Relaxed structures from a DFT study of these cases:
- Si on Ga's site with added H near the interface of Si3N4 on the polar faces of GaN
- Si on Ga's site near the interface of Si3N4 on the polar faces of GaN

They can include metastable forms and reference structures, such as a clean host or a free molecule. Learned potentials proposed many of the starting structures, and made any amorphous part.

A periodic cell (Ga74H22N146Si51, charge +2), relaxed in r2SCAN:
293
Lattice="11.4786 0 0 -0.4415 11.4701 0 -0.2932 -0.2245 23.9293" pbc="T T T"
H 7.198 10.278 0.021
N 10.152 1.227 0.441
N 0.028 6.62 0.549
N 9.179 4.4 0.69
N 6.984 1.959 0.81
N 3.833 2.709 0.84
N 0.755 3.559 0.841
N 6.125 4.974 0.769
N 2.164 8.842 0.822
N 10.529 9.621 0.768
N 4.298 11.083 0.781
N 1.679 0.425 0.862
N 3.05 5.766 0.887
N 8.294 7.345 0.93
N 5.258 8.069 0.899
N 7.402 10.391 1.005
Ga 8.731 2.495 1.231
Ga 0.391 1.673 1.346
Ga 10.126 7.825 1.332
Ga 9.218 10.959 1.279
Ga 6.521 0.264 1.44
Ga 3.375 0.895 1.44
Ga 5.682 3.167 1.402
Ga 10.945 4.869 1.414
Ga 4.749 6.252 1.41
Ga 1.775 7.019 1.36
Ga 0.833 10.164 1.354
Ga 2.575 4.071 1.461
Ga 7.839 5.55 1.458
Ga 3.91 9.33 1.482
Ga 6.992 8.604 1.557
N 0.344 1.724 3.345
N 8.784 2.498 3.266
N 10.96 4.822 3.347
N 10.095 7.83 3.308
N 0.806 10.095 3.341
N 9.207 10.916 3.275
N 6.529 0.184 3.405
N 3.475 0.936 3.4
N 5.642 3.25 3.374
N 2.56 3.986 3.415
N 7.868 5.538 3.388
N 4.808 6.304 3.391
N 1.683 7.075 3.361
N 3.9 9.352 3.411
N 6.995 8.599 3.47
Ga 1.685 0.419 3.93
Ga 10.063 1.214 3.945
Ga 7.001 1.987 3.943
Ga 10.52 9.632 3.932
Ga 3.893 2.72 4.02
Ga 0.792 3.497 3.978
Ga 9.203 4.255 3.972
Ga 6.095 5.016 4.013
Ga 3.018 5.791 3.967
Ga -0.062 6.593 4.009
Ga 8.344 7.322 4.009
Ga 5.219 8.071 4.046
Ga 2.115 8.847 4.006
Ga 7.449 10.414 3.991
Ga 4.341 11.144 4.043
N 1.695 0.401 5.926
N 10.049 1.184 5.93
N 6.996 1.978 5.93
N 9.211 4.26 5.94
N 10.518 9.631 5.91
N 3.885 2.725 5.989
N 0.789 3.474 5.965
N 6.11 5.018 5.965
N 3.011 5.782 5.951
N -0.081 6.574 5.982
N 8.34 7.334 5.971
N 5.214 8.083 5.99
N 2.12 8.857 5.975
N 7.452 10.398 5.966
N 4.342 11.145 5.998
Ga 0.349 1.652 6.458
Ga 6.557 0.2 6.584
Ga 3.44 0.941 6.601
Ga 8.749 2.48 6.565
Ga 5.661 3.23 6.586
Ga 2.56 4.004 6.579
Ga 10.971 4.772 6.574
Ga 7.877 5.538 6.555
Ga 4.779 6.285 6.581
Ga 1.71 7.066 6.579
Ga 10.092 7.88 6.576
Ga 6.988 8.611 6.561
Ga 3.887 9.36 6.598
Ga 0.788 10.113 6.581
Ga 9.212 10.876 6.581
N 0.394 1.516 8.469
H 0.979 2.35 8.471
N 8.775 2.48 8.532
N 5.654 3.224 8.547
N 10.966 4.858 8.549
N 7.891 5.57 8.499
N 4.803 6.288 8.535
N 1.714 7.072 8.532
N 6.988 8.629 8.511
N 3.863 9.355 8.545
N 6.573 0.184 8.555
N 3.422 0.931 8.572
N 2.563 4.013 8.57
N 10.115 8.057 8.597
N 0.671 10.055 8.629
N 9.327 10.821 8.615
Ga 9.19 4.298 9.142
Ga -0.069 6.686 9.146
Ga 8.307 7.363 9.126
Ga 5.224 8.087 9.136
Ga 10.077 1.225 9.201
Ga 6.99 1.973 9.191
Ga 3.89 2.721 9.235
Ga 6.13 5.008 9.161
Ga 3.059 5.83 9.199
Ga 2.13 8.824 9.231
Ga 7.447 10.378 9.192
Ga 4.333 11.129 9.176
Ga 1.732 0.326 9.297
Si 10.532 9.674 9.254
Ga 0.892 3.958 9.45
N 8.333 7.371 11.028
N 10.073 1.252 11.122
N 9.191 4.343 11.056
N 6.135 4.977 11.109
N 3.005 5.797 11.141
N -0.061 6.633 11.055
N 5.242 8.046 11.067
N 10.537 9.72 11.088
N 7.422 10.395 11.147
N 4.274 11.091 11.107
N 1.7 0.407 11.241
N 6.997 1.961 11.153
N 3.886 2.745 11.181
N 2.151 8.822 11.172
N 0.82 3.569 11.302
Ga 6.468 0.162 11.724
Ga 8.767 2.572 11.712
Ga 10.911 4.9 11.723
Ga 7.854 5.623 11.732
Ga 4.803 6.253 11.716
Ga 10.077 7.895 11.704
Ga 6.989 8.586 11.705
Ga 0.356 1.705 11.847
Ga 5.665 3.209 11.791
Ga 1.679 7.044 11.832
Ga 3.939 9.283 11.763
Ga 9.108 11.008 11.841
Ga 3.479 0.948 11.881
Ga 2.64 4.057 11.976
Ga 0.952 10.089 12.003
H 3.629 1.068 13.443
H 0.247 1.527 13.379
N 6.11 0.018 13.551
N 8.957 2.965 13.551
N 10.782 5.227 13.617
N 8.09 5.798 13.634
N 5.026 6.109 13.602
N 10.004 7.864 13.596
N 6.983 8.299 13.585
N 1.403 7.129 13.735
N 4.059 8.692 13.736
N 2.968 4.295 13.817
N 9.049 -0.016 13.901
N 5.589 3.13 13.873
N 1.544 9.812 13.934
H -0.02 4.564 14.044
H 6.564 3.383 14.082
Si 9.14 4.587 14.109
Si 8.406 7.448 14.147
H 4.262 9.625 14.13
Si 5.5 7.62 14.202
Si -0.22 6.869 14.273
Si 4.574 4.659 14.378
H 0.459 2.67 14.459
Si 2.385 8.338 14.484
H 9.346 10.963 14.466
Si 5.647 1.339 14.617
Si 6.978 11.164 14.61
Si 8.863 1.717 14.709
N 0.554 3.424 15.142
Si 0.892 10.604 15.244
N 7.296 1.365 15.283
Si 2.181 3.915 15.283
N 1.53 0.81 15.494
N 10.671 10.65 15.669
N 3.375 2.746 15.848
N 9.196 4.324 15.766
N 8.479 7.874 15.847
N 4.674 0.47 15.902
N 10.12 1.84 15.895
N 5.7 7.654 15.904
N 6.599 10.174 15.921
N -0.386 6.807 16.011
N 4.722 4.838 16.098
Si 10.621 3.465 16.181
N 2.811 8.047 16.16
Si -0.09 0.805 16.288
Si 3.028 1.182 16.277
H 9.034 5.105 16.391
N 1.96 5.268 16.398
Si 7.046 8.591 16.448
Si 9.805 7.592 16.905
Si 4.38 7.931 16.904
N 1.29 10.022 16.876
Si 5.283 10.867 16.925
Si 4.545 3.344 16.992
H 6.45 2.083 17.091
Si 3.452 5.398 17.213
Si 0.505 5.762 17.156
Si -0.361 10.195 17.294
N 4.25 9.582 17.521
N 11.084 4.217 17.614
Si 2.513 9.173 17.603
N 5.702 2.365 17.728
H 6.814 6.041 17.839
N 2.597 1.352 17.922
N 10.304 8.919 17.941
N -0.135 0.314 18
N 9.398 6.433 18.085
N 4.067 6.705 18.103
N 6.858 0.12 18.174
N 3.496 4.003 18.2
N 7.091 8.767 18.154
H 2.064 0.606 18.343
N 0.606 6.755 18.587
H 8.733 2.143 18.684
Si 7.928 5.988 18.799
Si 2.675 2.728 18.939
Si 7.378 10.361 18.886
N 9.654 2.206 19.11
Si 10.067 3.887 19.057
Si 5.915 1.272 19.161
N 8.361 4.424 19.341
N 2.109 8.854 19.332
Si 10.367 0.684 19.417
Si 10.569 6.512 19.374
N 8.985 10.673 19.502
Si 10.114 9.297 19.649
Si 6.506 8.123 19.723
Si 4.281 6.278 19.832
Si 1.608 7.27 19.943
N 4.982 -0.072 19.955
N 1.304 3.026 19.968
N 3.823 2.293 20.116
N 10.935 4.979 20.078
N 5.43 4.9 20.172
N 2.568 5.862 20.271
N 7.501 6.858 20.25
N 9.9 7.77 20.319
N 4.898 7.923 20.275
N 6.646 9.752 20.321
N 6.407 2.47 20.377
Si 7.118 4.037 20.441
N 2.145 0.319 20.505
Si 1.132 4.653 20.615
N -0.025 9.887 20.602
Si 1.719 10.064 20.585
Si 3.779 0.735 20.797
Si 4.899 3.364 20.758
Si 4.784 9.731 20.806
N 10.991 0.936 21.133
Si 1.132 1.595 21.054
H -0.385 10.699 21.12
Si 8.696 7.372 21.474
H 0.165 8.232 21.526
N 0.706 7.368 21.566
N 3.139 9.872 21.678
Si 7.264 10.092 21.92
N 8.363 0.286 22.141
N 7.362 4.302 22.181
N 0.779 4.826 22.327
N 8.21 8.745 22.33
N 4.514 3.634 22.417
N 9.548 6.026 22.368
N 5.533 10.142 22.41
H 7.556 0.834 22.462
N 4.077 0.935 22.477
Si 9.801 1.259 22.486
N 1.673 2.293 22.543
N 10.119 3.033 22.523
H 5.49 6.122 22.575
Si -0.162 6.233 22.644
Si 8.968 4.396 22.836
Si 5.784 4.722 22.943
Si 3.426 2.402 23.044
Si 0.379 3.349 23.042
Si 4.05 10.821 22.956
H 1.935 8.605 23.729
H 10.155 9.37 23.675
H 7.942 7.273 23.847
H 5.008 7.898 23.808

A periodic cell (Ga74H22N146Si51, charge +2), relaxed in r2SCAN:
293
Lattice="11.4786 0 0 -0.4415 11.4701 0 -0.2932 -0.2245 23.9293" pbc="T T T"
H 7.198 10.297 0.024
N 10.152 1.237 0.439
N 0.029 6.631 0.545
N 9.181 4.407 0.689
N 6.987 1.97 0.811
N 3.834 2.718 0.84
N 0.756 3.571 0.838
N 6.125 4.985 0.765
N 2.159 8.86 0.837
N 10.529 9.638 0.781
N 4.297 11.092 0.784
N 1.677 0.439 0.866
N 3.049 5.78 0.887
N 8.293 7.356 0.926
N 5.257 8.082 0.902
N 7.401 10.404 1.008
Ga 8.734 2.504 1.238
Ga 0.388 1.689 1.346
Ga 10.125 7.835 1.324
Ga 9.214 10.98 1.285
Ga 6.519 0.277 1.442
Ga 3.374 0.907 1.442
Ga 5.684 3.178 1.401
Ga 10.946 4.881 1.414
Ga 4.75 6.263 1.408
Ga 1.774 7.033 1.363
Ga 0.831 10.184 1.372
Ga 2.575 4.084 1.46
Ga 7.839 5.561 1.454
Ga 3.91 9.342 1.489
Ga 6.992 8.616 1.558
N 0.338 1.754 3.335
N 8.789 2.509 3.273
N 10.961 4.843 3.345
N 10.095 7.842 3.3
N 9.2 10.947 3.28
N 6.523 0.199 3.406
N 3.472 0.952 3.402
N 5.647 3.264 3.37
N 2.562 4.003 3.412
N 7.869 5.552 3.384
N 4.81 6.318 3.389
N 1.684 7.095 3.368
N 3.899 9.365 3.42
N 0.801 10.128 3.367
N 6.996 8.614 3.472
Ga 1.673 0.472 3.938
Ga 7.005 2 3.944
Ga 10.499 9.647 3.914
Ga 10.078 1.239 3.976
Ga 3.897 2.737 4.017
Ga 0.792 3.519 3.986
Ga 9.205 4.269 3.973
Ga 6.097 5.03 4.012
Ga 3.02 5.806 3.967
Ga -0.062 6.61 4.011
Ga 8.346 7.333 4.006
Ga 5.221 8.081 4.048
Ga 2.113 8.867 4.007
Ga 7.445 10.433 3.992
Ga 4.336 11.16 4.046
N 1.675 0.487 5.937
N 7.001 1.986 5.929
N 9.213 4.274 5.936
N 10.48 9.649 5.886
N 10.082 1.216 5.966
N 3.896 2.739 5.979
N 0.797 3.523 5.953
N 6.113 5.03 5.964
N 3.016 5.809 5.952
N -0.074 6.603 5.988
N 8.345 7.345 5.969
N 5.215 8.093 5.995
N 2.101 8.9 5.997
N 7.442 10.416 5.965
N 4.333 11.155 6.004
Ga 0.742 10.196 6.455
Ga 6.549 0.214 6.588
Ga 3.439 0.962 6.602
Ga 0.364 1.752 6.605
Ga 8.753 2.494 6.574
Ga 5.668 3.24 6.581
Ga 2.57 4.018 6.58
Ga 10.971 4.798 6.585
Ga 7.881 5.547 6.553
Ga 4.783 6.292 6.588
Ga 1.715 7.09 6.574
Ga 10.094 7.898 6.579
Ga 6.996 8.623 6.554
Ga 3.888 9.371 6.592
Ga 9.196 10.91 6.581
N 8.765 2.477 8.536
N 5.664 3.22 8.541
N 2.573 3.977 8.548
N 10.994 4.825 8.545
N 7.899 5.567 8.497
N 4.798 6.271 8.548
N 1.742 7.067 8.542
N 7.027 8.621 8.507
N 3.95 9.339 8.549
N 0.486 10.229 8.53
N 6.552 0.185 8.56
N 3.425 0.917 8.569
N 0.377 1.731 8.588
N 10.145 8.049 8.603
H 1.038 9.375 8.576
N 9.256 10.825 8.618
Ga 9.213 4.292 9.129
Ga 8.338 7.346 9.125
Ga 5.316 8.041 9.145
Ga 10.09 1.23 9.204
Ga 6.995 1.974 9.191
Ga 3.9 2.716 9.216
Ga 0.824 3.519 9.246
Ga 6.143 4.994 9.161
Ga 3.048 5.708 9.202
Ga -0.038 6.615 9.164
Ga 7.415 10.384 9.202
Ga 4.327 11.137 9.196
Ga 1.688 0.473 9.287
Si 10.421 9.684 9.263
Ga 2.53 8.524 9.43
N 9.204 4.332 11.047
N 8.344 7.359 11.027
N 10.061 1.23 11.133
N 6.146 4.966 11.109
N 3.016 5.776 11.142
N -0.042 6.62 11.066
N 5.247 8.036 11.079
N 10.524 9.706 11.08
N 4.277 11.082 11.123
N 1.7 0.392 11.236
N 6.997 1.954 11.154
N 3.895 2.727 11.166
N 0.83 3.508 11.24
N 2.2 8.784 11.243
N 7.413 10.382 11.157
Ga 6.473 0.165 11.732
Ga 8.771 2.564 11.704
Ga 10.961 4.846 11.669
Ga 7.873 5.606 11.726
Ga 4.809 6.233 11.719
Ga 10.09 7.869 11.706
Ga 7.005 8.57 11.715
Ga 5.664 3.199 11.787
Ga 3.997 9.3 11.848
Ga 3.474 0.944 11.88
Ga 0.347 1.697 11.861
Ga 2.612 4.018 11.939
Ga 1.684 6.983 11.876
Ga 9.095 11.006 11.858
Ga 0.955 10.086 11.985
H 3.624 1.061 13.442
H 0.231 1.472 13.39
N 8.959 2.95 13.545
N 6.106 0.004 13.556
N 10.799 5.205 13.587
N 8.101 5.784 13.63
N 5.023 6.095 13.605
N 10.013 7.848 13.597
N 6.99 8.279 13.591
N 2.96 4.272 13.796
N 1.411 7.106 13.759
N 4.076 8.686 13.771
N 9.045 -0.03 13.907
N 5.588 3.118 13.87
N 1.545 9.796 13.925
H -0.009 4.544 14.022
H 6.561 3.376 14.08
Si 9.158 4.573 14.091
Si 8.415 7.431 14.149
Si 5.513 7.595 14.215
H 4.279 9.604 14.198
Si -0.219 6.841 14.272
Si 4.563 4.64 14.368
H 0.46 2.651 14.457
Si 2.385 8.325 14.497
H 9.344 10.951 14.473
Si 5.645 1.331 14.618
Si 6.977 11.155 14.616
Si 8.863 1.709 14.707
N 0.556 3.404 15.139
Si 0.893 10.593 15.237
N 7.295 1.357 15.282
Si 2.181 3.902 15.271
N 1.533 0.797 15.492
N 10.672 10.64 15.664
N 3.377 2.734 15.842
N 9.208 4.317 15.751
N 8.483 7.864 15.847
N 4.675 0.459 15.903
N 10.119 1.829 15.896
N 5.708 7.638 15.916
N 6.598 10.163 15.923
N -0.388 6.789 16.009
N 4.716 4.828 16.09
Si 10.625 3.454 16.177
N 2.814 8.036 16.168
Si -0.088 0.796 16.284
Si 3.029 1.173 16.276
H 9.04 5.098 16.373
N 1.959 5.255 16.39
Si 7.051 8.582 16.452
Si 9.809 7.58 16.905
Si 4.385 7.92 16.911
N 1.292 10.009 16.869
Si 5.285 10.859 16.929
Si 4.544 3.336 16.988
H 6.45 2.076 17.09
Si 3.449 5.389 17.207
Si 0.506 5.748 17.154
Si -0.359 10.186 17.29
N 4.253 9.573 17.523
N 11.084 4.205 17.612
Si 2.514 9.165 17.605
N 5.702 2.359 17.726
H 6.815 6.037 17.841
N 2.596 1.345 17.921
N 10.307 8.91 17.938
N -0.133 0.304 17.997
N 9.4 6.425 18.086
N 4.067 6.693 18.103
N 6.858 0.114 18.175
N 3.495 3.995 18.196
N 7.095 8.761 18.157
H 2.059 0.6 18.34
N 0.609 6.746 18.584
H 8.74 2.134 18.67
Si 7.93 5.982 18.8
Si 2.675 2.722 18.937
Si 7.379 10.356 18.888
N 9.655 2.198 19.107
Si 10.068 3.88 19.055
Si 5.914 1.268 19.161
N 8.362 4.417 19.34
N 2.109 8.85 19.332
Si 10.37 0.678 19.415
Si 10.571 6.506 19.373
N 8.987 10.667 19.5
Si 10.116 9.291 19.646
Si 6.508 8.118 19.726
Si 4.282 6.27 19.832
Si 1.61 7.265 19.94
N 4.982 -0.077 19.956
N 1.306 3.022 19.968
N 3.826 2.288 20.112
N 10.937 4.972 20.076
N 5.432 4.895 20.17
N 2.569 5.856 20.271
N 7.504 6.853 20.252
N 9.902 7.765 20.316
N 4.899 7.918 20.274
N 6.647 9.747 20.323
N 6.408 2.465 20.377
Si 7.12 4.031 20.441
N 2.146 0.316 20.507
Si 1.134 4.65 20.613
N -0.024 9.884 20.6
Si 1.72 10.061 20.586
Si 3.78 0.732 20.798
Si 4.901 3.36 20.757
Si 4.785 9.727 20.808
N 10.991 0.934 21.133
Si 1.133 1.593 21.055
H -0.386 10.695 21.119
Si 8.699 7.369 21.473
H 0.167 8.231 21.52
N 0.708 7.366 21.561
N 3.139 9.871 21.68
Si 7.266 10.089 21.922
N 8.364 0.283 22.142
N 7.363 4.301 22.18
N 0.781 4.828 22.324
N 8.212 8.742 22.33
N 4.514 3.635 22.415
N 9.551 6.025 22.367
N 5.533 10.14 22.412
H 7.556 0.831 22.461
N 4.077 0.936 22.477
Si 9.801 1.261 22.486
N 1.672 2.294 22.543
N 10.119 3.035 22.52
H 5.49 6.125 22.567
Si -0.159 6.235 22.642
Si 8.969 4.397 22.836
Si 5.784 4.726 22.938
Si 3.426 2.404 23.044
Si 0.379 3.352 23.04
Si 4.051 10.822 22.957
H 1.926 8.63 23.743
H 10.167 9.395 23.687
H 7.938 7.29 23.844
H 5.004 7.915 23.811

A periodic cell (Ga74H22N146Si51, charge +1, net moment 1 μB), relaxed in r2SCAN:
293
Lattice="11.4786 0 0 -0.4415 11.4701 0 -0.2932 -0.2245 23.9293" pbc="T T T"
H 7.191 10.316 0.018
N 10.152 1.237 0.44
N 0.026 6.63 0.543
N 9.179 4.407 0.685
N 1.674 0.438 0.839
N 6.981 1.972 0.799
N 3.83 2.718 0.84
N 0.755 3.567 0.835
N 6.123 4.987 0.764
N 2.154 8.86 0.824
N 10.524 9.638 0.773
N 4.294 11.095 0.783
N 3.045 5.78 0.869
N 8.289 7.358 0.918
N 5.247 8.083 0.888
N 7.398 10.409 1.003
Ga 8.728 2.504 1.237
Ga 10.121 7.839 1.327
Ga 9.213 10.977 1.291
Ga 6.514 0.282 1.443
Ga 3.361 0.906 1.448
Ga 0.391 1.683 1.351
Ga 5.68 3.179 1.402
Ga 10.944 4.877 1.412
Ga 4.741 6.265 1.406
Ga 1.772 7.035 1.36
Ga 0.828 10.186 1.367
Ga 2.573 4.087 1.46
Ga 7.836 5.562 1.451
Ga 6.981 8.618 1.543
Ga 3.901 9.343 1.485
N 0.339 1.745 3.335
N 8.778 2.51 3.262
N 10.952 4.836 3.337
N 10.084 7.846 3.297
N 0.795 10.128 3.349
N 9.196 10.944 3.28
N 6.509 0.204 3.398
N 3.451 0.952 3.405
N 5.633 3.265 3.366
N 2.552 4.007 3.407
N 7.856 5.551 3.374
N 4.795 6.322 3.381
N 1.674 7.097 3.352
N 3.885 9.369 3.409
N 6.977 8.615 3.453
Ga 6.993 2.004 3.944
Ga 10.507 9.65 3.931
Ga 1.66 0.452 3.974
Ga 10.071 1.244 3.968
Ga 3.881 2.738 4.021
Ga 0.786 3.514 3.989
Ga 9.194 4.27 3.968
Ga 6.08 5.034 4.008
Ga 3.005 5.812 3.973
Ga -0.07 6.605 4.001
Ga 8.326 7.337 3.993
Ga 5.202 8.088 4.046
Ga 2.098 8.869 4.012
Ga 7.429 10.431 3.979
Ga 4.32 11.162 4.046
N 10.07 1.229 5.943
N 6.984 1.994 5.921
N 9.193 4.277 5.925
N 2.992 5.814 5.945
N 8.31 7.346 5.944
N 10.494 9.649 5.897
N 7.42 10.418 5.94
N 1.656 0.451 5.966
N 3.873 2.745 5.977
N 0.785 3.515 5.95
N 6.087 5.037 5.954
N -0.09 6.59 5.96
N 5.188 8.103 5.986
N 2.091 8.89 5.976
N 4.314 11.164 5.995
Ga 7.857 5.549 6.542
Ga 10.069 7.879 6.537
Ga 6.966 8.628 6.549
Ga 9.181 10.917 6.535
Ga 6.529 0.218 6.577
Ga 3.417 0.967 6.614
Ga 0.356 1.74 6.61
Ga 8.737 2.496 6.568
Ga 5.647 3.247 6.58
Ga 2.553 4.031 6.593
Ga 10.955 4.793 6.576
Ga 4.756 6.303 6.589
Ga 1.691 7.096 6.59
Ga 3.858 9.381 6.609
Ga 0.758 10.151 6.59
N 6.531 0.198 8.543
N 8.747 2.48 8.527
N 5.644 3.236 8.534
N 10.967 4.821 8.532
N 7.866 5.567 8.481
N 4.76 6.292 8.539
N 1.692 7.117 8.54
N 10.082 8.015 8.52
N 6.952 8.629 8.496
N 9.245 10.832 8.523
N 3.396 0.951 8.573
N 0.364 1.736 8.588
N 2.552 4.03 8.555
N 3.822 9.373 8.555
N 0.598 10.11 8.639
Ga 9.188 4.3 9.118
Ga 6.104 5.02 9.148
Ga -0.068 6.624 9.124
Ga 8.277 7.356 9.096
Ga 5.183 8.087 9.129
Si 10.422 9.654 9.097
Ga 10.078 1.22 9.175
Ga 6.973 1.984 9.181
Ga 3.869 2.754 9.207
Ga 0.812 3.53 9.24
Ga 2.989 5.811 9.204
Ga 7.396 10.386 9.165
Ga 4.291 11.149 9.176
Ga 1.657 0.446 9.303
Ga 2.073 8.878 9.269
N 10.178 9.641 10.87
N 9.198 4.347 11.039
N -0.06 6.655 11.038
N 8.297 7.342 11.001
N 10.057 1.23 11.112
N 6.992 1.97 11.149
N 6.128 4.986 11.098
N 2.985 5.826 11.15
N 5.242 8.038 11.06
N 7.345 10.398 11.123
N 4.259 11.11 11.11
N 3.899 2.793 11.158
N 0.818 3.535 11.234
N 2.168 8.876 11.219
N 1.742 0.476 11.258
H -0.418 9.952 11.328
Ga 10.963 4.877 11.649
Ga 6.437 0.179 11.717
Ga 8.774 2.577 11.687
Ga 7.85 5.606 11.717
Ga 4.785 6.251 11.71
Ga 10.034 7.837 11.671
Ga 6.982 8.576 11.689
Ga 5.667 3.229 11.775
Ga 1.673 7.096 11.834
Ga 3.972 9.284 11.76
Ga 8.999 11.039 11.82
Ga 3.505 1.02 11.855
Ga 0.35 1.712 11.862
Ga 2.596 4.072 11.929
Ga 1.201 10.215 12.315
H 3.722 1.127 13.431
H 0.189 1.543 13.393
N 8.976 2.961 13.533
N 6.111 0.005 13.552
N 10.823 5.232 13.577
N 8.12 5.794 13.622
N 5.053 6.087 13.597
N 10.022 7.864 13.57
N 7.012 8.288 13.577
N 2.968 4.286 13.798
N 1.426 7.189 13.753
N 4.129 8.647 13.754
N 9.043 -0.022 13.892
N 5.598 3.128 13.868
H 0.019 4.571 14.002
H 6.571 3.384 14.078
Si 9.182 4.585 14.075
Si 8.434 7.443 14.134
H 4.326 9.586 14.136
N 1.838 9.87 14.131
Si 5.545 7.588 14.202
Si -0.194 6.878 14.256
H 0.472 2.671 14.441
Si 4.576 4.645 14.362
H 9.355 10.948 14.414
Si 2.483 8.312 14.545
Si 5.637 1.336 14.599
Si 6.98 11.167 14.61
Si 8.87 1.719 14.694
N 0.572 3.413 15.138
N 7.3 1.369 15.268
Si 2.196 3.911 15.271
Si 0.984 10.602 15.335
N 1.554 0.816 15.523
N 9.229 4.321 15.737
N 10.74 10.616 15.686
N 3.398 2.748 15.847
N 8.509 7.882 15.838
N 4.693 0.472 15.917
N 10.132 1.825 15.885
N 5.741 7.637 15.913
N 6.616 10.174 15.924
N -0.369 6.807 16.003
N 4.73 4.842 16.09
Si 10.64 3.454 16.167
N 2.856 8.001 16.219
Si -0.077 0.789 16.279
Si 3.055 1.19 16.291
H 9.063 5.103 16.358
N 1.972 5.258 16.399
Si 7.075 8.592 16.444
Si 9.828 7.594 16.899
Si 4.434 7.912 16.931
Si 5.303 10.865 16.928
Si 4.564 3.351 16.99
N 1.338 10.031 16.966
H 6.458 2.078 17.083
Si 0.517 5.756 17.15
Si 3.467 5.401 17.21
Si -0.328 10.192 17.325
N 4.292 9.569 17.541
N 11.09 4.209 17.606
Si 2.561 9.149 17.643
N 5.723 2.372 17.73
H 6.831 6.04 17.833
N 2.624 1.356 17.934
N -0.131 0.316 18.003
N 10.323 8.913 17.95
N 9.416 6.434 18.08
N 4.112 6.684 18.123
N 6.878 0.122 18.178
N 3.514 4.005 18.201
N 7.115 8.766 18.155
H 2.095 0.604 18.349
N 0.625 6.748 18.588
H 8.746 2.138 18.67
Si 7.945 5.987 18.791
Si 2.692 2.734 18.941
Si 7.393 10.36 18.889
Si 10.078 3.883 19.049
N 9.659 2.203 19.113
Si 5.932 1.273 19.16
N 8.371 4.423 19.337
Si 10.377 0.684 19.418
Si 10.584 6.509 19.37
N 2.145 8.832 19.364
N 8.998 10.669 19.509
Si 6.521 8.122 19.725
Si 10.126 9.291 19.654
Si 4.301 6.267 19.845
N 4.994 -0.07 19.957
N 1.314 3.022 19.965
Si 1.625 7.256 19.955
N 3.832 2.297 20.124
N 10.946 4.974 20.072
N 5.447 4.894 20.182
N 7.516 6.855 20.245
N 2.584 5.849 20.28
N 9.915 7.763 20.321
N 4.916 7.919 20.288
N 6.656 9.751 20.322
N 6.421 2.468 20.38
Si 7.129 4.038 20.439
N 2.159 0.313 20.51
Si 1.14 4.646 20.616
N -0.009 9.883 20.602
Si 1.737 10.057 20.596
Si 3.791 0.738 20.798
Si 4.914 3.359 20.767
Si 4.798 9.73 20.813
N 11.001 0.934 21.135
Si 1.143 1.592 21.053
H -0.367 10.701 21.112
Si 8.708 7.366 21.471
H 0.18 8.228 21.527
N 0.718 7.362 21.57
N 3.154 9.873 21.69
Si 7.276 10.091 21.921
N 8.373 0.284 22.14
N 7.369 4.305 22.179
N 0.782 4.825 22.324
N 8.22 8.741 22.324
N 4.522 3.636 22.42
N 9.555 6.021 22.363
N 5.545 10.148 22.414
H 7.567 0.828 22.471
N 4.088 0.94 22.477
Si 9.809 1.26 22.491
N 1.68 2.297 22.54
N 10.123 3.033 22.518
H 5.499 6.127 22.567
Si -0.156 6.232 22.647
Si 8.973 4.395 22.836
Si 5.789 4.728 22.941
Si 3.43 2.405 23.046
Si 0.383 3.348 23.04
Si 4.06 10.828 22.961
H 1.922 8.629 23.731
H 10.156 9.394 23.681
H 7.939 7.288 23.836
H 4.987 7.912 23.797
